rev-vdW-DF2 predicts that CsLi<sub>2</sub>AuS<sub>2</sub> [C2/m] (remark: doubtful: it includes the strain energy of another functional's geometry) has a mixing energy relative to CsLi<sub>3</sub>S<sub>2</sub> and CsAu<sub>3</sub>S<sub>2</sub> in the P-3m1 structure of -75.36 meV atom⁻¹.